First-principles data

PBEsol on HSE06 geometries run on Si, substitutional Bi atom complexed with a lattice vacancy, charge +1, spin 1, about Cs symmetry, nucleus: Bi with 3 Si at 2.74 to 2.77 Å, part of the defect, 3.31 Å from the atom with the most spin (remark: the ground state is unsure; not a gapped ground state in this method; the isotropic part lacks core polarization) finished: isotropic ²⁰⁹Bi hyperfine coupling a = 2203 MHz, axial ²⁰⁹Bi hyperfine coupling b (A∥ = a + 2b) = 13.7 MHz